DFT results

rev-vdW-DF2 run on Rh(cyclo[C(CHCH3)CHCHCHCH])* on Rh(100) (remark: an adsorbate's ring lies on the surface, and has nearly left its metal) finished: minimum Rh-Rh bond length between adsorbate and surface = 2.49 Å, closest C(ads)–Rh(surf) contact = 2.13 Å, length of the Rh–C bond in the adsorbed state = 2.06 Å, longest C-C bond length in the adsorbate = 1.52 Å